At the r²SCAN+rVV10 level, the cubic BP (110)/rhombohedral ZnSnO3 (11-20) interface shows a work of separation of 2.84 J/m², a shortest distance across of 1.45 Å and an interface dipole of -0.03 eV.
At the r²SCAN+rVV10 level, the tetragonal AlInP2 (100) [zincblende (110)]/tetragonal La2O2Te (101) interface shows a work of separation of 0.59 J/m², a shortest distance across of 2.16 Å and an interface dipole of 2.23 eV.
According to r²SCAN+rVV10, the hexagonal AuSn (0001)/cubic K2SiF6 (111) interface (remark: this method failed a lab check: work of separation) has a work of separation of 0.36 J/m².
At the r²SCAN+rVV10 level, a film of Pt (111) on Si-terminated Ti3SiC2 (0001) (remark: this method failed its lab check) shows a work of separation of 4.90 J/m² and a contact angle of 0 degrees.
At the r²SCAN+rVV10 level, the rhombohedral Sb (0001)/orthorhombic Ba2ZnSb2 (010) interface (remark: this method failed a lab check: work of separation) shows a work of separation of 0.49 J/m².
According to r²SCAN+rVV10, the δ-Ni2Si (100)/monoclinic BiS2 (10-1) interface (remark: this method failed a lab check: work of separation) has a work of separation of 1.94 J/m².
According to r²SCAN+rVV10, the chalcopyrite CuBS2 (103)/orthorhombic Mg2SiO4 (100) interface has a work of separation of 0.79 J/m², a shortest distance across of 1.94 Å and an interface dipole of 1.61 eV.
According to r²SCAN+rVV10, the tetragonal Ta5Si3 (101)/orthorhombic AlGaN2 (100) [wurtzite (11-20)] interface (remark: this method failed a lab check: work of separation) has a work of separation of 2.84 J/m².
According to r²SCAN+rVV10, the fcc Cu (110)/cubic ZrO2 (110) interface (remark: this method failed a lab check: work of separation) has a work of separation of 1.92 J/m².
According to r²SCAN+rVV10, the PbFCl-type NdOCl (001)/cubic Li2Se (110) interface has a work of separation of 0.62 J/m², a shortest distance across of 2.31 Å and an interface dipole of 0.36 eV.
According to r²SCAN+rVV10, the hexagonal Nd (0001)/monoclinic Ni5Ge3 (001) interface has a work of separation of 3.39 J/m², a shortest distance across of 2.59 Å and a contact potential of -1.39 eV.
At the r²SCAN+rVV10 level, the monoclinic HfSe3 (001)/tetragonal RbN3 (001) interface shows a work of separation of 0.19 J/m², a shortest distance across of 3.41 Å and an interface dipole of 2.33 eV.
According to r²SCAN+rVV10, the tetragonal Ag2BaGeS4 (110)/tetragonal ZrO2 (100) interface has a work of separation of 0.85 J/m², a shortest distance across of 2.21 Å and an interface dipole of 0.87 eV.
At the r²SCAN+rVV10 level, the B20 PdGa (100)/cubic ErSb (100) interface shows a work of separation of 1.36 J/m², a shortest distance across of 2.73 Å and a contact potential of 0.36 eV.
At the r²SCAN+rVV10 level, a film of CoAl (110) on Hf-terminated SrHfO3 (010) (remark: this method failed a lab check: a work of adhesion's change between two substrates) shows a work of separation of 1.30 J/m², a work of adhesion (at most twice the metal's surface energy) of 1.30 J/m² and a contact angle of 121 degrees.
According to r²SCAN+rVV10, the tetragonal HfO2 (100)/cubic KHgF3 (110) interface has a work of separation of 1.93 J/m², a shortest distance across of 2.00 Å and an interface dipole of -0.61 eV.